DD-PBE0 on HSE06 geometries predicts that a vacancy–C defect pair (VAl–CAl) in corundum (Al2O3) (charge +1, spin 3/2, about C1 symmetry, nucleus: O with 3 Al at 1.87 to 1.98 Å, with the most spin) (remark: a state with opposed spins is lower; the ground state is unsure) has an isotropic part of the ¹⁷O hyperfine tensor of -19.8 MHz, a ¹⁷O dipolar hyperfine coupling T (A∥ = a_iso + 2T) of -42.5 MHz, a ¹⁷O NQCC of -13.5 MHz and an atomic spin population (Voronoi partitioning) of 0.826 electrons.
HSE06 gives a Sn–N defect pair (SnGa–NO) in InGaZnO4 (space group #10) (Ga and Zn ordered in rows, charge +1, spin 1/2, on the O site with 2 Ga and 2 Zn at a mean 2.03 Å, about C1 symmetry, nucleus: O with 2 Ga at 1.88 to 2.23 Å and 2 Zn at 1.95 to 1.99 Å, 2.72 Å from the atom with the most spin) an isotropic part of the ¹⁷O hyperfine tensor of -17.9 MHz, a ¹⁷O dipolar hyperfine coupling T (A∥ = a_iso + 2T) of -8.26 MHz, a ¹⁷O NQCC of 3.00 MHz, a nuclear quadrupole coupling asymmetry η of 0.79, an atomic spin population (Voronoi partitioning) of 0.045 electrons and a l = 0 projected spin population in the atom's PAW sphere of 0.002 electrons.
HSE06 gives a P–F defect pair (PSi–FO) in α-quartz SiO2 (space group #154) (charge +1, spin 1/2, about C1 symmetry, nucleus: O with 2 Si at 1.62 Å, 2.77 Å from the atom with the most spin) (remark: this charge is never the stable one) an isotropic part of the ¹⁷O hyperfine tensor of -60.2 MHz, a ¹⁷O dipolar hyperfine coupling T (A∥ = a_iso + 2T) of -10.7 MHz, a ¹⁷O NQCC of -5.19 MHz, a nuclear quadrupole coupling asymmetry η of 0.41, an atomic spin population (Voronoi partitioning) of 0.081 electrons and a l = 0 projected spin population in the atom's PAW sphere of 0.007 electrons.
HSE06 predicts that a vacancy–C defect pair (VO–CO) in o-HfO2 (space group #29) (charge -1, spin 1/2, on the O site with 3 Hf at a mean 2.10 Å and the O site with 4 Hf at a mean 2.18 Å, about C1 symmetry, nucleus: O with 3 Hf at 2.03 to 2.15 Å, 3.24 Å from the atom with the most spin) (remark: this charge is never the stable one; the electron may be partly the host's own) has an isotropic part of the ¹⁷O hyperfine tensor of -15.4 MHz, a ¹⁷O dipolar hyperfine coupling T (A∥ = a_iso + 2T) of -3.57 MHz, a ¹⁷O NQCC of 1.51 MHz, a nuclear quadrupole coupling asymmetry η of 0.71, an atomic spin population (Voronoi partitioning) of 0.048 electrons and a l = 0 projected spin population in the atom's PAW sphere of 0.002 electrons.